Simulation summary

## NiRhNbO₆ (space group P4₂nm, #102)
r2SCAN+U shifted to the HSE06 gap results
calculated onset–gap separation (E_onset − E_gap): 0.00 eV
direct optical absorption onset E_onset at 10 μm⁻¹: 1.19 eV
direct contribution to the absorption coefficient at 589 nm: 45 per μm
η_max of an ideal 0.5 μm thick solar cell (direct transitions only): 33.4 %

## NaSnP (space group P6₃mc, #186)
r2SCAN+rVV10 shifted to the HSE06 gap results
calculated onset–gap separation (E_onset − E_gap): 0.86 eV
direct optical absorption onset E_onset at 10 μm⁻¹: 2.47 eV
direct contribution to the absorption coefficient at 589 nm: 2.5 per μm
η_max of an ideal 0.5 μm thick solar cell (direct transitions only): 11.3 %

## double perovskite La₂MnCrO₆
r2SCAN+U shifted to the HSE06 gap results
calculated onset–gap separation (E_onset − E_gap): 0.52 eV
direct optical absorption onset E_onset at 10 μm⁻¹: 3.35 eV
direct contribution to the absorption coefficient at 589 nm: 0.00 per μm
η_max of an ideal 0.5 μm thick solar cell (direct transitions only): 8.6 %

## HgV₂(P₂O₇)₂ (space group P-1, #2)
r2SCAN+U shifted to the HSE06 gap results
calculated onset–gap separation (E_onset − E_gap): 0.21 eV
direct optical absorption onset E_onset at 10 μm⁻¹: 3.85 eV
direct contribution to the absorption coefficient at 589 nm: 0.00 per μm
η_max of an ideal 0.5 μm thick solar cell (direct transitions only): 6.1 %

## MnSn₄Te₅ (space group I4, #79)
r2SCAN+rVV10 shifted to the HSE06 gap results
calculated onset–gap separation (E_onset − E_gap): 0.45 eV
direct optical absorption onset E_onset at 10 μm⁻¹: 1.02 eV
direct contribution to the absorption coefficient at 589 nm: 100 per μm
η_max of an ideal 0.5 μm thick solar cell (direct transitions only): 8.0 %

## LaInPO (space group R-3m, #166)
r2SCAN shifted to the HSE06 gap results
calculated onset–gap separation (E_onset − E_gap): 0.05 eV
direct optical absorption onset E_onset at 10 μm⁻¹: 2.97 eV
direct contribution to the absorption coefficient at 589 nm: 0.00 per μm
η_max of an ideal 0.5 μm thick solar cell (direct transitions only): 13.1 %

## Ag10Si3S11 (space group P-1)
r2SCAN shifted to the HSE06 gap results
calculated onset–gap separation (E_onset − E_gap): 0.68 eV
direct optical absorption onset E_onset at 10 μm⁻¹: 3.43 eV
direct contribution to the absorption coefficient at 589 nm: 0.00 per μm
η_max of an ideal 0.5 μm thick solar cell (direct transitions only): 8.0 %

## LiCa2LaSe4 (space group P2/m)
r2SCAN+rVV10 shifted to the HSE06 gap results
calculated onset–gap separation (E_onset − E_gap): 1.00 eV
direct optical absorption onset E_onset at 10 μm⁻¹: 3.44 eV
direct contribution to the absorption coefficient at 589 nm: 0.00 per μm
η_max of an ideal 0.5 μm thick solar cell (direct transitions only): 3.2 %

## ordered AlSb₀.₅P₀.₅ (space group P-4m2, #115)
r2SCAN+rVV10 shifted to the HSE06 gap results
calculated onset–gap separation (E_onset − E_gap): 0.80 eV
direct optical absorption onset E_onset at 10 μm⁻¹: 3.26 eV
direct contribution to the absorption coefficient at 589 nm: 1.1 per μm
η_max of an ideal 0.5 μm thick solar cell (direct transitions only): 15.9 %

## Cs₂Au₂ZrTe₄ (space group C222, #21)
r2SCAN+rVV10 shifted to the HSE06 gap results
calculated onset–gap separation (E_onset − E_gap): 0.38 eV
direct optical absorption onset E_onset at 10 μm⁻¹: 2.42 eV
direct contribution to the absorption coefficient at 589 nm: 0.00 per μm
η_max of an ideal 0.5 μm thick solar cell (direct transitions only): 14.6 %

## TlFe₂AuBr₈ (space group P-1, #2)
r2SCAN+U+rVV10 shifted to the HSE06 gap results
calculated onset–gap separation (E_onset − E_gap): 0.04 eV
direct optical absorption onset E_onset at 10 μm⁻¹: 2.74 eV
direct contribution to the absorption coefficient at 589 nm: 0.00 per μm
η_max of an ideal 0.5 μm thick solar cell (direct transitions only): 11.3 %

## Tl2BaThS4 (space group P2/m)
r2SCAN+rVV10 shifted to the HSE06 gap results
calculated onset–gap separation (E_onset − E_gap): 0.48 eV
direct optical absorption onset E_onset at 10 μm⁻¹: 3.49 eV
direct contribution to the absorption coefficient at 589 nm: 0.00 per μm
η_max of an ideal 0.5 μm thick solar cell (direct transitions only): 8.5 %

## Cs2GdErTe4 (space group P-3m1)
r2SCAN+rVV10 shifted to the HSE06 gap results
remark: 4f levels left out
calculated onset–gap separation (E_onset − E_gap): 0.56 eV
direct optical absorption onset E_onset at 10 μm⁻¹: 2.80 eV
direct contribution to the absorption coefficient at 589 nm: 0.28 per μm
η_max of an ideal 0.5 μm thick solar cell (direct transitions only): 12.7 %

## TaVO₄ (space group P2₁/c, #14)
r2SCAN+U shifted to the HSE06 gap results
calculated onset–gap separation (E_onset − E_gap): 0.17 eV
direct optical absorption onset E_onset at 10 μm⁻¹: 3.30 eV
direct contribution to the absorption coefficient at 589 nm: 0.00 per μm
η_max of an ideal 0.5 μm thick solar cell (direct transitions only): 7.1 %

## NaNpCl₆ (space group C2/m, #12)
r2SCAN+rVV10 shifted to the HSE06 gap results
calculated onset–gap separation (E_onset − E_gap): 0.11 eV
direct optical absorption onset E_onset at 10 μm⁻¹: 3.31 eV
direct contribution to the absorption coefficient at 589 nm: 0.00 per μm
η_max of an ideal 0.5 μm thick solar cell (direct transitions only): 8.6 %

## Rb2Zn2SnTe4 (space group C2/m)
r2SCAN+rVV10 shifted to the HSE06 gap results
calculated onset–gap separation (E_onset − E_gap): 0.50 eV
direct optical absorption onset E_onset at 10 μm⁻¹: 2.79 eV
direct contribution to the absorption coefficient at 589 nm: 2.8 per μm
η_max of an ideal 0.5 μm thick solar cell (direct transitions only): 17.7 %